First-principles data

compound  space group  theory  calculated band gap [eV]  measured
Ge1 S2 Sc3  C2/m  r²SCAN  0.00  -
F6 Mn1 Zn1  R-3  r²SCAN  2.98  -
Cr1 Na2 O4  Cmcm  HSE06  4.27  -
CaY4Si3O13  P63  r²SCAN  5.49  -
B4 Ga8 O18  Cm  r²SCANh  4.59  B4 Ga8 O18 (C2/m): band gap = 4.46 eV (powder, sol-gel synthesis)
Ba3Zr2O7  I4/mmm  HSE06  4.70  -
In5As3Se3  Cm  G0W0 with spin-orbit coupling  1.00  -
Na3Mg2SbO6  C2/m  HSE06  5.21  -